Simulation summary

elementary step Ir(CH2CHCH2)(CH2CCH2)* + * → Ir(CH2CHCH2)* + CH2CCH2* on Ir(111) by harmonic transition-state theory on r²SCAN+rVV10//rev-vdW-DF2 (remark: the same calculation in rev-vdW-DF2 missed its lab check on barriers) → log10 of the forward rate constant in s⁻¹ at 200 °C 9.8, log10 of the forward rate constant in s⁻¹ at 300 °C 10.4, log10 of the forward rate constant in s⁻¹ at 400 °C 10.9, log10 of the reverse rate constant in s⁻¹ at 300 °C, per site at unit coverages 9.7
YH2 + H⁺ + 2e⁻ channel in the electron ionization of gas-phase YH3 by CCSD(T)//ωB97X-D3(BJ) (remark: not checked against measurements) → thermochemical reaction threshold ΔE(0 K) 16.69 eV
InAs (indium arsenide) [F-43m], (110) antiphase boundary, offset in-plane from the ideal structure, free-electron density ne = 10×10²⁰/cm³ by PBEsol on r²SCAN geometries (remark: not checked against measurements) → fault energy per unit area 342 mJ/m²
bond scission in Ta(NH)I5* to give TaI5* and NH* on the N-terminated ε-TaN(10-11) slab by harmonic transition-state theory on r²SCAN+rVV10//rev-vdW-DF2 (remark: the same calculation in rev-vdW-DF2 missed its lab check on barriers; may include the slab's own magnetism; a pose with a barely broken bond is lower; the path may rise further; the barrier may be far too high, as the path may not begin at the reactant's lowest pose; only an estimate, as no saddle converged; a reactant or product has no intact minimum) → log10 of the forward rate constant in s⁻¹ at 200 °C 7.8, log10 of the forward rate constant in s⁻¹ at 300 °C 8.7, log10 of the forward rate constant in s⁻¹ at 400 °C 9.4
a-SiO2 with a surface OH coverage of 4.1 per nm², reaction OH* + iPrOH → OiPr* + H2O (iPrOH = isopropanol), cell footprint 1.45 nm² by r²SCAN+rVV10 (remark: one patch of a glass that a learned potential made; the slab has a lower form) → length of the new Si-O bond in the product 1.62 Å, length of the new H-O bond in the product 0.98 Å
Ta2N (ditantalum nitride) [P-3m1], N lattice sites left vacant at random, N-site fraction 18%, overall site fraction 6.1/100 by PBEsol (remark: a cell changed shape, which a film might not allow) → density of states at the Fermi level 0.48 states/(eV atom)
bare C54-TiSi2(001), MoO2Cl2 adsorbed on a full inhibitor layer of butanethiol (bound by BuSH → C4H9S* + H*; 5.1 per nm²), 1.57 nm² cell, gas at 10 Pa by transition-state theory on rev-vdW-DF2//r²SCAN+rVV10 (remark: not checked against measurements; the slab has a lower form; with estimated vibrations) → common logarithm of the fraction of sites occupied by the intact molecule at equilibrium at 400 °C, disregarding reactions -9.1
germanium Ge-Ge bond oxidation (aqueous, oxidizer H2O2, cluster model Ge(GeH3)2F-GeH3), microsolvated by 3 additional H2O, c(etchant) = 1 mol/L, oxidation in multiple steps by LC-ωPBE-D3(BJ)/SMD//B3LYP-D4 (remark: this method missed its lab check; in ωB97M-V/SMD it lies below a neighboring minimum, so is no barrier from that side) → Gibbs activation energy ΔG‡ of TS1 measured from the separate reactants (2 H transfers with formation of the Ge-O bond, 25 °C) 75.1 kJ/mol
amorphous InGaZnO4 (cooled at 3 K/ps), Zn atom (bonded to 4 O; 3.64 Å from the defect) at an O vacancy (charge 0; the missing O was bonded to 1 In, 1 Ga and 1 Zn; nearest metals In at 1.7 Å, Zn at 2.0 Å, Ga at 2.1 Å, Zn at 2.8 Å and Ga at 3.1 Å) by LAK on r²SCAN geometries (remark: such values missed their lab check; a learned potential made the glass; it may ionize in a larger cell; the sign means little, as η is near 1) → ⁶⁷Zn C_Q -23.8 MHz
the gas-phase dissociative ionization e⁻ + POF → PF + O⁺ + 2 e⁻ by PBE0-D3(BJ)//ωB97X-D3(BJ) (remark: not checked against measurements) → thermochemical reaction threshold ΔE(0 K) 20.60 eV
C2H2* → CHC* + H* on Si-precovered Ni/Si-terminated NiSi(111) (13.0 Si/nm²), 1.16 nm² of surface per periodic cell by optB88-vdW//rev-vdW-DF2 (remark: not checked against measurements) → ΔE_rxn (species adsorbed separately) 0.51 eV
BaCu8P4 [I4/m], r2SCAN lattice parameters and atomic positions by r²SCAN + Boltzmann transport with a constant relaxation time (remark: this method missed its lab check on Hall coefficients for a constant mean free path; so anisotropic that a polycrystal's value can lie far from the mean) → low-field ordinary Hall constant at 295 K for a field applied along the a direction (positive if hole-like) 3.06 ×10⁻¹⁰ m³/C, normal Hall coefficient at 295 K in a weak magnetic field parallel to c (negative for n-type conduction) 9.44 ×10⁻¹⁰ m³/C, direction-averaged ordinary low-field Hall coefficient RH at 295 K (negative for electrons) 5.18 ×10⁻¹⁰ m³/C
reactant-side complex (gas-phase protolysis, SiF4 + N2H4 → SiF3NHNH2 + HF), 2S+1 = 1 by PBE0-D3(BJ)//ωB97X-D3(BJ) (remark: not checked against measurements) → 298 K enthalpy referenced to the isolated reactants -45.6 kJ/mol
atomic hydrogen adsorbed on the Al–Ni-terminated (110) surface of NiAl, 10.0 H/nm² adlayer (7 per cell), weakest-bound atom in its most stable position, in the presence of the other adatoms by rev-vdW-DF2 → maximum displacement of a substrate atom due to all H atoms in the supercell 0.41 Å, host-lattice strain energy per cell due to all H atoms 0.82 eV
OH⁻ + HfCl fragmentation channel in DEA to gaseous HfCl(OH) by r²SCAN-D4//ωB97X-D3(BJ) (remark: not checked against measurements; the spin-orbit correction may lower a closed shell slightly too much) → thermochemical reaction threshold ΔE(0 K) 4.17 eV
one Mn atom on free-standing monolayer 1H-MoSe2 with O in place of one Se of the upper face, where it lands from above by r²SCAN+rVV10 (remark: this method missed its lab check) → z − z_mid, with z_mid the mid-plane of the sheet 2.86 Å
BaGe [Cmcm], axes c < a < b by r²SCAN + Boltzmann transport with electron-phonon scattering (remark: this method missed its lab check on Hall coefficients for a constant mean free path; so anisotropic that a polycrystal's value can lie far from the mean) → low-field ordinary Hall constant at 295 K for a field applied along the a direction (positive if hole-like) -14.3 ×10⁻¹⁰ m³/C, ordinary Hall coefficient R0 at 295 K in a weak field parallel to b (negative for electron-like carriers) 14.6 ×10⁻¹⁰ m³/C, normal Hall coefficient at 295 K in a weak magnetic field parallel to c (negative for n-type conduction) -46.1 ×10⁻¹⁰ m³/C, direction-averaged ordinary low-field Hall coefficient RH at 295 K (negative for electrons) -15.3 ×10⁻¹⁰ m³/C, phonon-limited Hall mobility at 295 K from direction-averaged transport coefficients 23 cm² V⁻¹ s⁻¹
tetragonal zirconia, rhodium incorporated on the zirconium sublattice, under the most favourable growth conditions for the dopant, Δμ_Rh = -0.32 eV and Δμ_Zr = -8.6 eV relative to the elemental phases by r²SCAN with HSE06 band edges (remark: not checked against measurements) → formation energy at the VBM for charge state +6 -5.87 eV, formation energy at the VBM for charge state +5 -4.70 eV, formation energy at the VBM for charge state +4 -3.80 eV, formation energy at the VBM for charge state +3 -2.67 eV, formation energy at the VBM for charge state +2 -1.28 eV, formation energy at the VBM for charge state +1 0.13 eV
unsupported 5-cation-layer (111) slab cleaved from ferroelectric o-HfO2 (Pca21), polar axis c, with 1 × (O²⁻ added on the positive face and O²⁻ taken off on the negative face) per 45 Å² cell by r²SCAN+rVV10 (remark: not checked against measurements) → bond length averaged over cation layer 1 counting inward from the face toward which the polarization points 2.097 Å, bond length averaged over cation layer 2 counting inward from the face toward which the polarization points 2.135 Å, bond length averaged over cation layer 3 counting inward from the face toward which the polarization points 2.155 Å, bond length averaged over cation layer 4 counting inward from the face toward which the polarization points 2.128 Å, bond length averaged over cation layer 5 counting inward from the face toward which the polarization points 2.085 Å
rhenium-doped 2H-MoS2 (P63/mmc) at a doping concentration of 2.3×10²¹ cm⁻³ (12.5% of Mo sites), layered bulk crystal, periodic neutral dopants, pristine r2SCAN+rVV10 cell, no SOC by HSE06 on r²SCAN+rVV10 geometries (remark: not checked against measurements) → energy of the conduction valley at K relative to the band edge (undoped host) 0.002 eV
bcc Mo(110) / Zr-terminated CrB-type ZrSi(010) junction, stacking listed from the bottom, 12:6 coincidence supercell, up to 1.7% strain, close-packed rows aligned by PBEsol + Landauer transport (remark: the same calculation in r2SCAN missed its lab check on sharp joins of pure metals; an idealized interface) → resistance-area product 3.84 fΩ m², ⟨R⟩ for electrons impinging from the bottom Mo lead 85.7 %, R̄ for electrons incident from the upper ZrSi 44.4 %, Landauer conductance divided by cross-sectional area 0.1693 ×10¹⁵ S/m²
Ru(0001)-(2×2)-O (0.25 ML, hcp sites), reaction Ru(tmm)(CO)3 → Ru(tmm)(CO)2* + CO* (Ru(tmm)(CO)3 = tricarbonyl(trimethylenemethane)ruthenium), 1.01 nm² surface unit cell, gas-phase pressure of 10 Pa by transition-state theory on rev-vdW-DF2//r²SCAN+rVV10 (remark: this method missed its lab check on sticking probabilities) → activation energy for reaction out of the adsorbed state from the Arrhenius equation at 250 °C 0.43 eV, log10 of the first-order rate constant for reaction of the adsorbed species, in s⁻¹, at 250 °C 9.0, log10 of the reverse rate constant in s⁻¹ at 250 °C 7.4, base-10 logarithm of the per-site forward rate in s⁻¹ at 250 °C, assuming no reverse reaction 4.2
theta-CuAl2 [I4/mcm], Pd on Al's site by RPBE (remark: not checked against measurements) → lowest eigenvalue of the elastic dipole tensor (positive for lattice expansion) -4.8 eV, P2, elastic dipole tensor eigenvalue with P1 ≤ P2 ≤ P3 (positive for expansion) -0.9 eV, largest principal value of the elastic dipole tensor (positive for lattice expansion) 1.5 eV
IrAl [Pm-3m], substrate-free layer, 1.82 nm thick, parallel to the (111) plane, 21 atomic planes, both outermost planes Al, [10-1] transport at 300 K, from projections onto atom-centered spheres by r2SCAN → ballistic conductance projected onto layer 1 from the top (Al), normalised to the total 2.3 %, ballistic conductance projected onto layer 2 from the top (Ir), normalised to the total 15.4 %, ballistic conductance projected onto layer 3 from the top (Al), normalised to the total 1.3 %, ballistic conductance projected onto layer 4 from the top (Ir), normalised to the total 8.8 %, ballistic conductance projected onto layer 5 from the top (Al), normalised to the total 0.4 %, ballistic conductance projected onto layer 6 from the top (Ir), normalised to the total 8.0 %
Al2SiO5 in non-crystalline form, reaction Al-O + H2O → Al-OH + H-O of one molecule with one Al-O bond, attack at the Al of one AlO5 unit, on a typical 1.87 Å bond whose leaving O is shared by 4 Al at 84°, 123° and 138° to it by PBE0-D3(BJ) on r²SCAN+rVV10 geometries (remark: barely checked against measurements; a learned potential made the glass; probably about 0.2 eV too low, to judge by coupled cluster on molecules; the search is unsure in glasses with a metal; the highest of 2 saddles) → saddle-point energy (isolated molecule + pristine glass taken as zero) 1.76 eV
gaseous ReH3, name: rhenium trihydride by B2GP-PLYP-D3(BJ)//ωB97X-D3(BJ) (remark: not checked against measurements; a ground state's spin is unsure; the ion may have a lower form) → adiabatic electron affinity 1.35 eV
K–Ta pair (neutral atoms, isolated), lowest state found, E(AB) − E(A) − E(B) by scalar-relativistic Hartree-Fock (remark: not checked against measurements) → E_int at R = 0.7 Å 602.6 eV, E_int at R = 0.8 Å 369.3 eV, E_int at R = 0.9 Å 232.2 eV
gas-phase dissociative electron attachment e⁻ + AlCl2(OtBu) → AlCl2⁻ + OtBu by B2GP-PLYP-D3(BJ)//ωB97X-D3(BJ) (remark: not checked against measurements) → thermochemical reaction threshold ΔE(0 K) 2.75 eV
an isolated pair of neutral Ni and Ga atoms, lowest electronic state found, relative to the separate atoms by scalar-relativistic PBE0 (remark: not checked against measurements) → E_int at R = 2 Å -1.496 eV
amorphous indium gallium zinc oxide with an atomic ratio of In:Ga:Zn = 5:1:6, O atom (neighbours Zn at 1.94 Å (which has 4 O), In at 2.05 Å (3 O), In at 2.11 Å (5 O); 3.86 Å from the defect) at an O vacancy (charge +1; the missing O was bonded to 1 In and 3 Zn; nearest metals In at 2.0 Å, Zn at 2.4 Å, Zn at 2.5 Å, Zn at 2.7 Å and Zn at 3.7 Å) by HSE06 on r²SCAN geometries (remark: a learned potential made the glass; this form is never the stable one in HSE06) → atomic s spin population ρs in the PAW sphere 0.004 electrons, p spin population ρp inside the atom's PAW sphere 0.049 electrons
clean RuAl(110), surface Ru atom (bonded to 6 Al and 4 Ru, and to Cl and Mo of the adsorbate; 0.1 Å above the adsorbate-free surface's top heavy atom) beside reacted MoCl5 (split into Cl4Mo (on Al and Ru) and Cl (on Al and Ru)), at a coverage of 1.00/nm² by PBEsol ΔSCF on r²SCAN+rVV10 geometries (remark: its lab check passed, but had no case like this; its calibration, in a metal, may not carry over; other products may be lower) → BE(Ru 3d5/2) relative to the Fermi edge with single-line experimental calibration 278.79 eV
H-terminated Ge(001)-(2×1), neutral B atom on Ge's site, cell cross-section 1.28 nm² parallel to the surface by RPBE//r²SCAN+rVV10 (remark: r2SCAN+rVV10 missed its lab check) → segregation energy from layer 9 to the surface layer, negative if favorable -0.23 eV, layer-9-to-layer-2 segregation energy, negative values favour segregation 0.03 eV, E_seg, 9th → 3rd layer, between dimer rows (negative if favorable) 0.29 eV, E_seg(9→3), site below a dimer row, negative = favourable -0.06 eV, segregation energy from the ninth to the fourth atomic layer (between the dimer rows), negative if favourable 0.21 eV, layer-9-to-layer-4 segregation energy, beneath-dimer-row position, negative values favour segregation -0.12 eV